Computed values

At the r2SCAN meta-GGA level, orthorhombic intermetallic Mg2Ag8Al (space group Immm) shows a bandwidth of hyperbolic dispersion of 0.00 eV and an average interband contribution to Im(ε) in the 800–2500 nm range of 60.

According to r2SCAN meta-GGA, tetragonal yttrium scandium gallium oxide (Y2ScGaO) (space group P4/mmm) has a bandwidth of hyperbolic dispersion of 0.00 eV and an average interband contribution to Im(ε) in the 800–2500 nm range of 16.

At the r2SCAN meta-GGA level, Ba2CdGa7 (space group P-4m2) shows a bandwidth of hyperbolic dispersion of 0.00 eV and an average interband contribution to Im(ε) in the 800–2500 nm range of 34.

According to r2SCAN meta-GGA, trigonal intermetallic Sc2Pd3Al (space group P-3m1) has a bandwidth of hyperbolic dispersion of 0.00 eV and an average interband contribution to Im(ε) in the 800–2500 nm range of 33.

At the r2SCAN meta-GGA level, hexagonal titanium gallium arsenide (Ti6GaAs2) (space group P-62m) shows a bandwidth of hyperbolic dispersion of 0.00 eV and an average interband contribution to Im(ε) in the 800–2500 nm range of 39.

At the r2SCAN meta-GGA level, Y5Rh6Zn (space group Immm) shows a bandwidth of hyperbolic dispersion of 0.00 eV and an average interband contribution to Im(ε) in the 800–2500 nm range of 44.

According to r2SCAN meta-GGA, tetragonal intermetallic Y2RhZn (space group P4/mmm) has a bandwidth of hyperbolic dispersion of 0.00 eV and an average interband contribution to Im(ε) in the 800–2500 nm range of 19.

At the r2SCAN meta-GGA level, trigonal calcium platinum zinc silicide (CaPt2ZnSi2) (space group P-3m1) shows a bandwidth of hyperbolic dispersion of 1.35 eV and an average interband contribution to Im(ε) in the 800–2500 nm range of 14.

At the r2SCAN meta-GGA level, LaPtCuIn5 (space group Imm2) shows a bandwidth of hyperbolic dispersion of 0.00 eV and an average interband contribution to Im(ε) in the 800–2500 nm range of 45.

At the r2SCAN+rVV10 level, monoclinic Y6GeAs2Te3 (space group C2/m) shows a bandwidth of hyperbolic dispersion of 0.18 eV and an average interband contribution to Im(ε) in the 800–2500 nm range of 1.1.

At the r2SCAN meta-GGA level, tetragonal lanthanum copper nitride (La2CuN2) (space group I4/mmm) shows a bandwidth of hyperbolic dispersion of 0.00 eV and an average interband contribution to Im(ε) in the 800–2500 nm range of 6.7.

According to r2SCAN meta-GGA, Ba2Ca3Pt2 (space group C2/m) has a bandwidth of hyperbolic dispersion of 0.00 eV and an average interband contribution to Im(ε) in the 800–2500 nm range of 29.